Crystal	Case	Functional	Remark	Result
Si(100)-(2×1), with one H on each dimer atom	reaction Si-H* + Si3H8 → Si-SiH3* + SiH3(SiH3), 1.18 nm² cell	r²SCAN+rVV10	this method missed its lab check on barriers	activation barrier (from the adsorbed state) 2.16 eV; transition-state energy (relative to the separated reactants) 1.73 eV
otherwise H-covered Si(001)-2×1	reaction Si2H6(g) → SiH3* + SiH3* (dissociative adsorption; SiH3 goes to the Ge atom and SiH3 to the Si atom) at neighbouring atoms of two dimers in one row (bare Si and bare Ge), 2.36 nm² cell	rev-vdW-DF2//r²SCAN+rVV10	r2SCAN+rVV10 missed its lab check on barriers	activation barrier (from the adsorbed state) 0.38 eV; transition-state energy (relative to the separated reactants) -0.29 eV; reverse barrier 2.22 eV; overall barrier (largest rise from any state to a later one) 0.38 eV
OH-terminated amorphous TiO2 (4.1 OH nm⁻²)	reaction Ti(NMe2)4 → Ti(NMe2)3* + NMe2* (Ti(NMe2)4 = tetrakis(dimethylamido)titanium), 1.46 nm² cell	r²SCAN+rVV10	this method missed its lab check on barriers; a higher saddle may lie on the way; one patch of a glass that a learned potential made	activation barrier (from the adsorbed state) 0.21 eV; transition-state energy (relative to the separated reactants) -1.75 eV
amorphous Al2O3 with 7.2 OH per nm²	reaction CF3C2H4SH → C3H4F3S* + H* (by S-H scission), 1.11 nm² cell	ωB97M-V//r²SCAN+rVV10	r2SCAN+rVV10 missed its lab check on barriers; a lower path may exist; one patch of a glass that a learned potential made; the slab has a lower form	activation barrier (from the adsorbed state) 1.06 eV; transition-state energy (relative to the separated reactants) 0.04 eV